At the r2SCAN on HSE06 geometries level, substitutional W (W_Ge) in germanium-I (at the measured lattice, charge 0, spin 1, about Td symmetry, nucleus: Ge with 3 Ge at 2.45 Å and 1 W at 2.48 Å, 2.48 Å from the atom with the most spin, mean of 4 alike) (remark: the isotropic part lacks core polarization) shows an isotropic ⁷³Ge hyperfine coupling a of 12.5 MHz and an axial ⁷³Ge hyperfine coupling b (A∥ = a + 2b) of 0.52 MHz.